Simulation summary

orthorhombic Ti₂PtPdSi₂ [Pmn2₁, #31]; revTPSS (remark: doubtful: it includes the strain energy of another functional's geometry); enthalpy of formation: -1.00 eV/atom
SnPbGeSiO8 [P2]; SevenNet-l3i5 (machine-learned potential); G_H: 73.92 GPa; polycrystalline Young's modulus (Hill): 194.8 GPa; frequency of the highest optical mode at Γ in the computed cell: 700.6 cm-1; SnGe₂SiO₈–SnPb₂SiO₈ mixing energy (P2 endmembers as reference): 58.17 meV/atom; ν_H: 0.318; longitudinal wave velocity of the polycrystalline aggregate: 6.278 km/s